Relaxed structures from a DFT study of interstitial Li at the Si core of the basal 90° Shockley partial in SiC (P63mc)

They can include metastable forms and reference structures, such as a clean host or a free molecule. Learned potentials proposed many of the starting structures, and made any amorphous part.

The defect in the dipole's cell (C448LiSi448, charge -1), relaxed in r2SCAN:
897
Lattice="19.5527 -20.1928 -1.5565 17.7566 20.1928 1.5522 0 0 12.3107" pbc="T T T"
Si 8.973 -2.386 -0.184
C 8.889 -5.505 -0.062
C 17.58 -17.966 -0.014
Si 19.371 -17.34 -0.006
C 19.457 -15.448 -0.01
Si 15.944 -14.794 -0.009
Si 21.244 -14.827 -0.011
C 15.975 -12.903 -0.01
C 21.288 -12.922 -0.011
Si 14.21 -12.277 -0.01
Si 19.515 -12.29 -0.01
Si 24.854 -12.312 -0.018
C 14.206 -10.402 -0.012
C 19.521 -10.396 -0.01
C 24.866 -10.399 -0.013
Si 12.431 -9.791 -0.013
Si 17.743 -9.767 -0.01
Si 23.083 -9.758 -0.012
Si 28.433 -9.765 -0.015
C 12.411 -7.917 -0.018
C 17.719 -7.873 -0.01
C 23.074 -7.847 -0.01
C 28.443 -7.834 -0.009
Si 8.883 -7.354 -0.034
Si 14.171 -7.284 -0.012
Si 19.488 -7.242 -0.008
Si 24.855 -7.204 -0.009
Si 30.236 -7.212 -0.015
C 14.129 -5.406 -0.008
C 19.434 -5.351 -0.007
C 24.824 -5.292 -0.003
C 30.266 -5.292 -0.017
Si 10.644 -4.888 -0.019
Si 5.409 -4.812 -0.02
Si 15.873 -4.749 -0.006
Si 21.198 -4.707 -0.008
Si 32.097 -4.712 -0.009
Si 26.612 -4.637 0.03
C 10.652 -3.057 -0.008
C 5.491 -2.926 -0.018
C 15.772 -2.857 0.002
C 21.082 -2.811 -0.009
C 32.211 -2.808 -0.013
Si 13.987 -2.254 0.004
Si 3.79 -2.236 0.011
Si 19.262 -2.198 -0.004
Si 30.461 -2.177 -0.008
Si 24.624 -2.117 0.018
C 13.782 -0.367 0.028
C 19.051 -0.312 -0.001
C 36.015 -0.307 -0.006
C 26.545 -2.705 0.087
C 4.054 -0.345 0.072
Si 5.931 0.245 0.125
Si 11.988 0.229 0.072
Si 27.074 0.605 0.414
Si 9.402 0.205 1.202
C 8.072 -3.028 1.363
Si 25.028 0.54 1.426
C 8.966 2.095 1.414
C 20.233 -17.981 1.533
C 22.121 -15.466 1.53
C 16.808 -15.432 1.527
Si 23.92 -14.852 1.524
Si 18.586 -14.813 1.527
C 13.328 -12.883 1.529
C 18.628 -12.913 1.529
C 23.957 -12.939 1.523
Si 16.861 -12.284 1.528
Si 22.181 -12.297 1.527
C 11.55 -10.41 1.527
C 16.861 -10.398 1.528
C 22.191 -10.394 1.528
C 27.54 -10.411 1.523
Si 9.774 -9.808 1.524
Si 15.086 -9.778 1.528
Si 20.409 -9.763 1.529
Si 25.76 -9.758 1.526
C 9.765 -7.943 1.512
C 15.062 -7.894 1.526
C 20.39 -7.862 1.53
C 25.762 -7.834 1.53
Si 11.53 -7.326 1.526
Si 16.824 -7.257 1.529
Si 22.166 -7.228 1.53
Si 27.549 -7.195 1.535
C 6.257 -5.457 1.516
C 11.509 -5.465 1.53
C 16.771 -5.371 1.532
C 22.116 -5.332 1.532
C 27.556 -5.272 1.547
Si 8.03 -4.877 1.458
Si 13.241 -4.787 1.53
Si 18.525 -4.727 1.532
Si 23.889 -4.679 1.535
Si 29.385 -4.667 1.537
C 2.89 -2.872 1.542
C 13.167 -2.897 1.542
C 18.41 -2.833 1.536
C 23.768 -2.784 1.54
C 29.459 -2.764 1.534
Si 6.372 -2.357 1.527
Si 11.395 -2.311 1.527
Si 16.608 -2.217 1.542
Si 21.931 -2.174 1.535
Si 33.14 -2.176 1.54
C 21.685 -0.291 1.533
C 33.37 -0.288 1.502
Si 19.886 0.329 1.542
Si 35.168 0.338 1.523
Si 29.954 0.42 1.541
C 19.718 2.221 1.543
Si 5.179 2.796 1.543
Si 10.749 2.757 1.517
Si 16.15 2.821 1.547
Si 21.461 2.866 1.542
Si 31.862 2.897 1.537
C 5.249 4.697 1.537
C 10.687 4.659 1.532
C 16.066 4.712 1.544
C 21.394 4.751 1.547
C 31.924 4.781 1.543
Si 7.055 5.307 1.511
Si 12.467 5.314 1.54
Si 17.836 5.354 1.544
Si 28.426 5.458 1.548
C 7.08 7.229 1.528
C 12.444 7.225 1.542
C 17.798 7.249 1.545
C 23.118 7.285 1.549
C 28.427 7.323 1.544
Si 10.654 7.851 1.539
Si 16.013 7.868 1.545
Si 21.341 7.888 1.546
Si 26.652 7.916 1.55
C 10.658 9.77 1.543
C 16.008 9.762 1.545
C 21.329 9.765 1.544
C 26.644 9.777 1.539
Si 14.23 10.398 1.545
Si 19.558 10.396 1.545
Si 24.868 10.383 1.541
C 14.253 12.304 1.547
C 19.573 12.286 1.546
C 24.866 12.25 1.536
Si 16.042 12.927 1.548
Si 21.348 12.899 1.543
C 16.099 14.82 1.55
C 21.39 14.78 1.544
Si 27.64 -2.111 1.616
C 11.153 -0.422 1.593
C 1.345 -0.317 1.551
C 16.389 -0.331 1.56
Si 3.152 0.305 1.57
Si 14.567 0.284 1.584
C 3.354 2.193 1.552
C 14.379 2.177 1.551
C 30.084 2.295 1.552
C 24.893 2.395 1.556
Si 26.648 3.012 1.612
C 26.66 4.858 1.576
Si 23.145 5.406 1.553
Si 17.895 15.448 1.55
C 18.009 17.343 1.556
Si 16.263 17.995 1.553
C 28.15 -0.235 1.689
C 6.745 -0.523 1.76
C 8.277 -0.528 2.473
Si 8.808 -2.357 2.906
Si 8.883 -7.34 3.046
C 8.878 -5.48 3.021
Si 10.618 -4.832 3.05
Si 24.673 -2.12 3.047
C 30.824 -0.255 3.015
C 24.391 -0.238 3.014
Si 32.569 0.364 3.049
Si 7.94 2.72 2.974
C 7.954 4.641 3.027
C 17.575 -17.965 3.065
Si 19.365 -17.342 3.066
C 19.454 -15.448 3.068
Si 15.951 -14.787 3.066
Si 21.242 -14.823 3.068
C 15.98 -12.899 3.068
C 21.286 -12.92 3.066
Si 14.212 -12.28 3.07
Si 19.514 -12.289 3.067
Si 24.856 -12.314 3.06
C 14.208 -10.405 3.067
C 19.521 -10.395 3.068
C 24.867 -10.4 3.065
Si 12.434 -9.796 3.065
Si 17.742 -9.768 3.067
Si 23.084 -9.758 3.067
Si 28.433 -9.764 3.065
C 12.418 -7.927 3.06
C 17.719 -7.874 3.068
C 23.075 -7.846 3.068
C 28.443 -7.836 3.073
Si 14.173 -7.285 3.064
Si 19.488 -7.243 3.069
Si 24.857 -7.203 3.069
Si 30.236 -7.212 3.077
C 14.132 -5.407 3.065
C 19.433 -5.352 3.071
C 24.83 -5.291 3.07
C 30.265 -5.295 3.086
Si 5.41 -4.818 3.066
Si 15.873 -4.747 3.071
Si 21.197 -4.709 3.071
Si 32.09 -4.704 3.076
Si 26.619 -4.629 3.078
C 5.497 -2.941 3.074
C 10.575 -2.937 3.057
C 15.769 -2.854 3.079
C 21.076 -2.816 3.073
C 32.186 -2.808 3.078
C 26.567 -2.693 3.081
Si 3.786 -2.247 3.082
Si 13.978 -2.248 3.086
Si 19.26 -2.199 3.076
Si 30.417 -2.116 3.077
C 3.973 -0.351 3.111
C 13.697 -0.367 3.141
C 19.041 -0.315 3.075
C 36.002 -0.303 3.076
Si 5.764 0.242 3.146
Si 0.506 0.325 3.096
Si 17.242 0.311 3.087
Si 22.538 0.362 3.058
C 6.067 2.132 3.068
C 11.66 2.119 3.087
C 17.065 2.204 3.083
C 22.344 2.249 3.084
C 32.709 2.255 3.073
C 27.517 2.374 3.142
Si 2.485 2.829 3.091
Si 13.449 2.781 3.091
Si 18.82 2.843 3.081
Si 24.06 2.937 3.108
Si 34.489 2.873 3.078
Si 29.272 2.995 3.089
C 13.376 4.68 3.082
C 18.739 4.73 3.082
C 24.027 4.806 3.103
C 29.299 4.849 3.081
Si 9.757 5.276 3.066
Si 15.155 5.333 3.084
Si 20.499 5.374 3.084
Si 25.78 5.447 3.111
Si 31.074 5.435 3.083
C 9.759 7.206 3.077
C 15.122 7.237 3.083
C 20.462 7.263 3.084
C 25.769 7.313 3.094
Si 7.978 7.86 3.071
Si 13.333 7.857 3.083
Si 18.683 7.877 3.083
Si 23.994 7.904 3.088
Si 29.313 7.918 3.083
C 13.333 9.764 3.085
C 18.672 9.764 3.083
C 23.983 9.77 3.081
Si 11.554 10.415 3.083
Si 16.899 10.397 3.084
Si 22.212 10.39 3.082
C 11.571 12.338 3.087
C 16.92 12.295 3.086
C 22.217 12.27 3.081
Si 13.37 12.943 3.087
Si 18.701 12.917 3.085
Si 23.991 12.868 3.074
C 13.418 14.841 3.09
C 18.755 14.806 3.088
Si 20.54 15.428 3.086
Si 15.229 15.461 3.09
C 15.34 17.359 3.092
Si 18.913 17.982 3.096
Si 11.818 0.219 3.188
Si 27.884 0.564 3.433
Si 8.337 0.214 4.296
C 8.057 -3.007 4.497
Si 29.965 0.536 4.468
C 8.795 2.08 4.504
C 20.23 -17.977 4.606
Si 22.037 -17.357 4.613
C 22.12 -15.463 4.604
C 16.806 -15.435 4.606
Si 23.918 -14.853 4.597
Si 18.587 -14.81 4.608
C 13.326 -12.891 4.608
C 18.627 -12.912 4.607
C 23.957 -12.939 4.599
Si 16.86 -12.283 4.608
Si 22.18 -12.297 4.604
C 11.551 -10.411 4.604
C 16.861 -10.397 4.607
C 22.191 -10.395 4.605
C 27.539 -10.412 4.6
Si 9.775 -9.809 4.599
Si 15.086 -9.776 4.605
Si 20.409 -9.762 4.606
Si 25.76 -9.756 4.604
C 9.766 -7.946 4.585
C 15.061 -7.891 4.605
C 20.392 -7.86 4.607
C 25.762 -7.832 4.608
Si 11.529 -7.323 4.59
Si 16.823 -7.257 4.607
Si 22.169 -7.224 4.608
Si 27.546 -7.184 4.612
C 6.258 -5.463 4.598
C 11.507 -5.459 4.583
C 16.77 -5.371 4.609
C 22.123 -5.325 4.609
C 27.537 -5.251 4.624
Si 8.021 -4.868 4.557
Si 13.248 -4.799 4.604
Si 18.524 -4.727 4.611
Si 23.901 -4.671 4.608
Si 29.341 -4.614 4.611
C 2.893 -2.867 4.622
C 13.181 -2.919 4.614
C 18.408 -2.834 4.614
C 23.806 -2.768 4.601
C 29.339 -2.639 4.606
Si 11.414 -2.365 4.627
Si 6.376 -2.297 4.609
Si 16.609 -2.217 4.618
Si 21.945 -2.173 4.605
Si 33.13 -2.173 4.611
C 1.362 -0.319 4.642
C 16.402 -0.331 4.625
C 21.684 -0.294 4.586
C 33.36 -0.283 4.605
Si 14.592 0.286 4.642
Si 19.884 0.327 4.605
Si 35.162 0.341 4.619
Si 25.111 0.392 4.605
C 3.367 2.189 4.635
C 14.394 2.18 4.624
C 19.714 2.22 4.619
C 24.95 2.288 4.633
C 30.138 2.386 4.615
Si 10.679 2.683 4.599
Si 5.2 2.783 4.631
Si 16.157 2.824 4.623
Si 21.455 2.866 4.621
Si 31.891 2.937 4.618
C 10.654 4.618 4.611
C 5.256 4.688 4.617
C 16.07 4.713 4.621
C 21.39 4.752 4.623
C 26.663 4.833 4.649
C 31.939 4.807 4.619
Si 7.062 5.292 4.588
Si 12.45 5.294 4.618
Si 17.838 5.356 4.621
Si 23.138 5.417 4.63
Si 28.428 5.447 4.632
C 7.082 7.221 4.606
C 12.436 7.213 4.619
C 17.799 7.251 4.622
C 23.114 7.291 4.627
C 28.427 7.316 4.624
Si 10.652 7.851 4.616
Si 16.014 7.868 4.622
Si 21.339 7.89 4.624
Si 26.654 7.914 4.628
C 10.658 9.77 4.62
C 16.008 9.763 4.623
C 21.327 9.767 4.621
C 26.644 9.775 4.617
Si 14.23 10.401 4.623
Si 19.557 10.396 4.623
Si 24.87 10.385 4.618
C 14.253 12.307 4.626
C 19.572 12.285 4.623
C 24.867 12.255 4.613
Si 16.042 12.928 4.626
Si 21.347 12.898 4.621
C 16.099 14.821 4.628
C 21.389 14.778 4.623
Si 17.895 15.451 4.629
C 18.008 17.348 4.635
Si 16.26 17.997 4.633
Si 27.383 -2.065 4.672
C 6.592 -0.402 4.689
Si 3.179 0.3 4.666
Si 26.664 2.972 4.673
C 11.024 -0.535 4.837
C 26.891 -0.232 4.787
C 9.482 -0.555 5.514
Si 8.973 -2.386 5.971
C 17.58 -17.965 6.139
Si 19.371 -17.34 6.149
C 19.457 -15.448 6.145
Si 15.943 -14.795 6.146
Si 21.244 -14.827 6.144
C 15.975 -12.904 6.145
C 21.288 -12.921 6.144
Si 14.21 -12.277 6.145
Si 19.515 -12.29 6.145
Si 24.854 -12.312 6.137
C 14.206 -10.402 6.143
C 19.521 -10.396 6.145
C 24.866 -10.399 6.142
Si 12.431 -9.791 6.142
Si 17.743 -9.767 6.145
Si 23.084 -9.757 6.144
Si 28.433 -9.765 6.141
C 12.411 -7.917 6.137
C 17.719 -7.873 6.145
C 23.076 -7.845 6.146
C 28.443 -7.836 6.146
Si 8.883 -7.354 6.121
Si 14.171 -7.284 6.144
Si 19.488 -7.242 6.147
Si 24.857 -7.201 6.146
Si 30.235 -7.209 6.14
C 8.889 -5.505 6.093
C 14.129 -5.406 6.147
C 19.434 -5.351 6.148
C 30.261 -5.293 6.138
Si 10.644 -4.887 6.137
Si 5.409 -4.812 6.135
Si 15.873 -4.749 6.15
Si 21.198 -4.708 6.147
Si 32.082 -4.691 6.146
C 10.652 -3.057 6.147
C 5.491 -2.926 6.138
C 21.081 -2.812 6.145
C 32.163 -2.786 6.141
Si 30.375 -2.108 6.128
C 24.23 -0.262 6.106
C 36.016 -0.307 6.148
C 30.638 -0.217 6.075
Si 22.485 0.352 6.132
Si 32.501 0.376 6.126
C 11.686 2.121 6.143
Si 7.949 2.721 6.091
C 7.957 4.644 6.127
Si 9.758 5.281 6.146
Si 7.978 7.86 6.148
C 24.828 -5.287 6.152
Si 26.618 -4.622 6.181
C 15.772 -2.857 6.157
C 26.564 -2.689 6.238
Si 13.987 -2.254 6.159
Si 3.791 -2.236 6.167
Si 19.262 -2.198 6.151
Si 24.641 -2.115 6.167
C 13.782 -0.367 6.184
C 4.054 -0.345 6.227
C 19.05 -0.313 6.156
Si 11.988 0.229 6.227
Si 0.5 0.326 6.165
Si 17.237 0.31 6.168
C 6.099 2.14 6.184
C 17.063 2.203 6.164
C 22.339 2.247 6.154
C 32.698 2.255 6.153
C 27.514 2.354 6.226
Si 13.461 2.793 6.154
Si 18.82 2.841 6.161
Si 24.061 2.934 6.156
Si 34.48 2.864 6.155
Si 29.272 2.951 6.172
C 13.381 4.687 6.157
C 18.738 4.729 6.161
C 24.027 4.803 6.161
C 29.292 4.822 6.167
Si 15.158 5.337 6.158
Si 20.498 5.372 6.162
Si 25.785 5.441 6.182
Si 31.065 5.419 6.16
C 9.76 7.209 6.154
C 15.123 7.238 6.16
C 20.462 7.262 6.163
C 25.77 7.309 6.169
Si 13.333 7.857 6.158
Si 18.683 7.877 6.162
Si 23.995 7.903 6.165
Si 29.314 7.918 6.16
C 13.334 9.762 6.16
C 18.672 9.764 6.162
C 23.984 9.77 6.158
Si 11.555 10.411 6.16
Si 16.899 10.397 6.162
Si 22.212 10.39 6.16
C 11.576 12.329 6.165
C 16.92 12.295 6.164
C 22.218 12.269 6.159
Si 13.37 12.945 6.166
Si 18.701 12.918 6.163
Si 23.992 12.865 6.154
C 13.419 14.844 6.17
C 18.755 14.807 6.166
Si 20.541 15.43 6.164
Si 15.227 15.465 6.168
C 15.336 17.362 6.17
Si 18.916 17.981 6.177
Si 5.931 0.245 6.28
Si 27.169 0.537 6.523
Si 9.402 0.205 7.358
C 8.072 -3.028 7.519
Si 8.03 -4.877 7.613
C 33.372 -0.286 7.65
Si 25.08 0.529 7.559
C 8.966 2.095 7.569
C 20.233 -17.98 7.688
C 22.121 -15.466 7.685
C 16.809 -15.43 7.682
Si 23.92 -14.851 7.679
Si 18.587 -14.812 7.682
C 13.328 -12.882 7.684
C 18.628 -12.913 7.684
C 23.957 -12.939 7.678
Si 16.861 -12.283 7.683
Si 22.181 -12.297 7.682
C 11.55 -10.41 7.682
C 16.861 -10.398 7.683
C 22.191 -10.394 7.683
C 27.539 -10.411 7.679
Si 9.774 -9.808 7.679
Si 15.086 -9.778 7.683
Si 20.409 -9.763 7.684
Si 25.76 -9.758 7.681
C 9.765 -7.943 7.667
C 15.062 -7.894 7.681
C 20.39 -7.862 7.685
C 25.761 -7.834 7.685
Si 11.53 -7.326 7.681
Si 16.824 -7.257 7.685
Si 22.166 -7.228 7.684
Si 27.549 -7.194 7.688
C 6.257 -5.457 7.672
C 11.509 -5.465 7.685
C 16.771 -5.372 7.687
C 22.116 -5.332 7.686
C 27.556 -5.273 7.699
Si 13.241 -4.787 7.685
Si 18.525 -4.727 7.688
Si 23.889 -4.679 7.687
Si 29.384 -4.659 7.689
C 2.89 -2.872 7.697
C 13.167 -2.897 7.698
C 18.41 -2.834 7.691
C 23.767 -2.784 7.686
C 29.45 -2.761 7.692
Si 6.373 -2.357 7.682
Si 11.395 -2.311 7.682
Si 16.608 -2.217 7.698
Si 21.932 -2.175 7.687
Si 33.123 -2.174 7.681
Si 27.656 -2.091 7.75
C 11.153 -0.422 7.748
C 1.345 -0.317 7.706
C 16.388 -0.332 7.715
C 21.689 -0.292 7.688
Si 3.152 0.305 7.725
Si 14.567 0.284 7.74
Si 19.889 0.329 7.697
Si 35.167 0.338 7.674
Si 29.93 0.406 7.672
C 3.354 2.194 7.707
C 14.379 2.177 7.707
C 19.719 2.221 7.698
C 30.083 2.293 7.708
C 24.907 2.382 7.707
Si 5.179 2.796 7.698
Si 10.749 2.757 7.673
Si 16.149 2.821 7.702
Si 21.463 2.866 7.696
Si 31.858 2.895 7.691
C 5.249 4.697 7.692
C 10.687 4.659 7.687
C 16.066 4.712 7.699
C 21.394 4.75 7.702
C 26.665 4.844 7.73
C 31.924 4.781 7.699
Si 7.055 5.307 7.666
Si 12.467 5.314 7.696
Si 17.836 5.354 7.699
Si 23.146 5.404 7.707
Si 28.427 5.456 7.701
C 7.08 7.229 7.683
C 12.444 7.225 7.698
C 17.797 7.25 7.7
C 23.118 7.283 7.704
C 28.427 7.322 7.699
Si 10.654 7.851 7.695
Si 16.012 7.868 7.7
Si 21.342 7.887 7.701
Si 26.653 7.915 7.704
C 10.658 9.77 7.699
C 16.007 9.763 7.701
C 21.329 9.765 7.699
C 26.644 9.776 7.694
Si 14.229 10.4 7.7
Si 19.559 10.395 7.7
Si 24.869 10.383 7.696
C 14.253 12.306 7.703
C 19.573 12.285 7.701
C 24.866 12.25 7.691
Si 16.042 12.928 7.703
Si 21.348 12.899 7.698
C 16.098 14.821 7.706
C 21.39 14.779 7.699
Si 17.894 15.449 7.706
C 18.007 17.343 7.711
Si 16.26 17.995 7.708
Si 26.661 2.989 7.759
C 6.745 -0.523 7.915
C 28.157 -0.241 7.897
C 8.277 -0.528 8.629
Si 8.808 -2.357 9.062
C 30.839 -0.249 9.146
Si 7.939 2.719 9.129
C 17.577 -17.965 9.22
Si 19.366 -17.342 9.221
C 19.455 -15.447 9.223
Si 15.954 -14.784 9.221
Si 21.243 -14.823 9.223
C 15.981 -12.897 9.224
C 21.287 -12.92 9.221
Si 14.212 -12.279 9.225
Si 19.515 -12.289 9.223
Si 24.856 -12.314 9.215
C 14.208 -10.405 9.223
C 19.521 -10.395 9.223
C 24.867 -10.4 9.22
Si 12.433 -9.796 9.22
Si 17.742 -9.767 9.223
Si 23.083 -9.759 9.222
Si 28.433 -9.764 9.22
C 12.418 -7.927 9.215
C 17.719 -7.874 9.223
C 23.074 -7.848 9.223
C 28.443 -7.835 9.228
Si 8.883 -7.34 9.201
Si 14.173 -7.285 9.219
Si 19.487 -7.243 9.224
Si 24.855 -7.205 9.224
Si 30.235 -7.209 9.232
C 8.878 -5.48 9.176
C 14.132 -5.407 9.22
C 19.433 -5.353 9.226
C 24.826 -5.295 9.224
C 30.263 -5.289 9.242
Si 5.41 -4.818 9.221
Si 10.618 -4.832 9.205
Si 15.873 -4.747 9.227
Si 21.196 -4.709 9.225
Si 32.089 -4.701 9.23
Si 26.613 -4.64 9.222
C 5.497 -2.941 9.229
C 10.575 -2.937 9.212
C 15.769 -2.854 9.234
C 21.077 -2.816 9.226
C 32.184 -2.805 9.236
C 26.544 -2.707 9.202
Si 3.786 -2.247 9.237
Si 13.978 -2.248 9.242
Si 19.26 -2.199 9.231
Si 24.66 -2.121 9.191
Si 30.416 -2.108 9.224
C 19.041 -0.315 9.229
C 36.003 -0.302 9.229
C 24.409 -0.238 9.16
Si 17.242 0.311 9.242
Si 22.548 0.362 9.207
Si 32.581 0.366 9.194
C 6.067 2.132 9.223
C 11.66 2.119 9.243
C 17.066 2.204 9.238
C 22.348 2.248 9.237
C 32.712 2.258 9.228
Si 2.485 2.829 9.246
Si 13.449 2.781 9.246
Si 18.82 2.843 9.235
Si 34.492 2.875 9.232
Si 29.274 2.999 9.238
C 7.954 4.641 9.183
C 13.375 4.68 9.237
C 18.739 4.73 9.237
C 29.3 4.852 9.237
Si 9.757 5.276 9.221
Si 15.155 5.334 9.239
Si 20.499 5.374 9.239
Si 31.075 5.437 9.237
C 9.759 7.206 9.232
C 15.122 7.237 9.239
C 20.462 7.262 9.239
C 25.77 7.311 9.246
Si 7.978 7.86 9.226
Si 13.333 7.858 9.238
Si 18.683 7.877 9.239
Si 23.995 7.904 9.242
Si 29.313 7.918 9.238
C 13.332 9.765 9.24
C 18.672 9.764 9.238
C 23.984 9.77 9.236
Si 11.553 10.416 9.238
Si 16.899 10.397 9.239
Si 22.212 10.39 9.237
C 11.57 12.34 9.242
C 16.92 12.295 9.241
C 22.218 12.27 9.237
Si 13.368 12.948 9.24
Si 18.701 12.917 9.24
Si 23.991 12.868 9.23
C 13.413 14.848 9.242
C 18.755 14.806 9.243
Si 20.54 15.428 9.241
Si 15.225 15.464 9.243
C 15.331 17.361 9.245
Si 18.913 17.982 9.25
C 3.973 -0.351 9.266
C 13.697 -0.367 9.296
Si 5.764 0.242 9.301
Si 11.818 0.219 9.343
Si 0.506 0.325 9.25
C 27.522 2.371 9.311
Si 24.066 2.931 9.256
C 24.029 4.802 9.256
Si 25.782 5.444 9.261
Si 27.886 0.562 9.601
Si 8.337 0.214 10.451
Si 30.032 0.578 10.577
C 9.766 -7.946 10.74
Si 11.529 -7.323 10.745
C 11.507 -5.459 10.738
Si 8.021 -4.868 10.712
C 8.057 -3.007 10.652
C 21.686 -0.294 10.736
C 8.795 2.08 10.659
Si 7.062 5.292 10.744
C 20.23 -17.977 10.762
Si 22.037 -17.357 10.768
C 22.12 -15.463 10.76
C 16.807 -15.435 10.762
Si 23.918 -14.853 10.753
Si 18.588 -14.81 10.764
C 13.326 -12.89 10.764
C 18.627 -12.912 10.762
C 23.957 -12.939 10.754
Si 16.861 -12.282 10.763
Si 22.18 -12.298 10.759
C 11.551 -10.411 10.759
C 16.861 -10.396 10.762
C 22.191 -10.395 10.761
C 27.539 -10.411 10.756
Si 9.775 -9.809 10.755
Si 15.086 -9.775 10.761
Si 20.409 -9.763 10.762
Si 25.76 -9.757 10.759
C 15.062 -7.891 10.76
C 20.391 -7.86 10.763
C 25.761 -7.832 10.763
Si 16.823 -7.257 10.762
Si 22.168 -7.225 10.763
Si 27.546 -7.186 10.767
C 6.258 -5.463 10.753
C 16.77 -5.371 10.765
C 22.122 -5.326 10.764
C 27.534 -5.249 10.778
Si 13.248 -4.799 10.759
Si 18.525 -4.727 10.766
Si 23.899 -4.673 10.762
Si 29.34 -4.616 10.769
C 2.893 -2.867 10.777
C 13.181 -2.919 10.769
C 18.409 -2.834 10.769
C 23.803 -2.768 10.754
C 29.344 -2.626 10.778
Si 11.414 -2.365 10.782
Si 6.376 -2.297 10.765
Si 16.609 -2.217 10.773
Si 21.942 -2.173 10.759
Si 33.146 -2.174 10.755
Si 27.288 -2.123 10.789
C 6.592 -0.402 10.844
C 1.361 -0.318 10.797
C 16.402 -0.331 10.78
C 33.364 -0.284 10.758
Si 3.178 0.3 10.821
Si 14.592 0.286 10.797
Si 19.885 0.327 10.758
Si 35.167 0.342 10.774
Si 25.106 0.394 10.761
C 3.367 2.189 10.79
C 14.394 2.18 10.78
C 19.714 2.22 10.773
C 24.948 2.288 10.79
C 30.147 2.406 10.771
Si 10.679 2.683 10.755
Si 5.199 2.784 10.786
Si 16.157 2.824 10.777
Si 21.456 2.867 10.773
Si 31.904 2.947 10.773
Si 26.659 2.984 10.826
C 10.654 4.618 10.767
C 5.256 4.688 10.772
C 16.07 4.714 10.776
C 21.391 4.752 10.777
C 26.661 4.84 10.803
C 31.943 4.813 10.774
Si 12.45 5.294 10.773
Si 17.838 5.356 10.776
Si 23.139 5.417 10.782
Si 28.427 5.45 10.787
C 7.082 7.221 10.761
C 12.436 7.214 10.775
C 17.799 7.251 10.778
C 23.114 7.291 10.78
C 28.428 7.317 10.779
Si 10.652 7.851 10.772
Si 16.014 7.868 10.777
Si 21.339 7.89 10.778
Si 26.653 7.915 10.782
C 10.658 9.77 10.775
C 16.008 9.763 10.778
C 21.327 9.767 10.777
C 26.644 9.775 10.772
Si 14.23 10.401 10.777
Si 19.557 10.396 10.778
Si 24.869 10.385 10.773
C 14.253 12.307 10.778
C 19.572 12.285 10.779
C 24.867 12.255 10.768
Si 16.042 12.928 10.779
Si 21.347 12.898 10.776
C 16.098 14.821 10.781
C 21.389 14.778 10.777
Si 17.895 15.451 10.782
C 18.008 17.348 10.788
Si 16.259 17.997 10.783
C 11.023 -0.535 10.992
C 26.895 -0.24 10.971
C 9.481 -0.555 11.669
Li 28.723 -0.756 11.943
C 30.66 -0.228 12.232
Si 7.949 2.721 12.246
C 24.222 -0.261 12.263
Si 0.5 0.326 12.321
Si 17.237 0.311 12.323
Si 22.477 0.353 12.285
Si 32.518 0.376 12.283
C 6.099 2.14 12.34
C 11.686 2.121 12.298
C 17.063 2.203 12.319
C 22.335 2.247 12.309
C 32.701 2.254 12.309
Si 13.462 2.793 12.31
Si 18.82 2.841 12.315
Si 24.053 2.939 12.31
Si 34.484 2.865 12.31
Si 29.27 2.955 12.331
C 7.957 4.644 12.282
C 13.381 4.687 12.312
C 18.739 4.729 12.316
C 24.025 4.806 12.315
C 29.291 4.823 12.323
Si 9.758 5.281 12.301
Si 15.158 5.337 12.313
Si 20.499 5.372 12.317
Si 25.782 5.448 12.336
Si 31.066 5.421 12.315
C 9.76 7.209 12.309
C 15.124 7.238 12.315
C 20.463 7.262 12.317
C 25.769 7.313 12.323
Si 7.978 7.86 12.303
Si 13.334 7.857 12.313
Si 18.683 7.877 12.317
Si 23.994 7.904 12.319
Si 29.314 7.919 12.316
C 13.334 9.762 12.314
C 18.672 9.764 12.317
C 23.983 9.771 12.313
Si 11.555 10.41 12.315
Si 16.899 10.397 12.317
Si 22.211 10.39 12.315
C 11.576 12.329 12.319
C 16.92 12.295 12.318
C 22.217 12.269 12.314
Si 13.372 12.941 12.319
Si 18.701 12.918 12.318
Si 23.991 12.866 12.309
C 13.423 14.84 12.321
C 18.755 14.807 12.32
Si 20.541 15.43 12.319
Si 15.231 15.463 12.321
C 15.344 17.36 12.323
Si 18.916 17.981 12.331
C 27.5 2.378 12.385
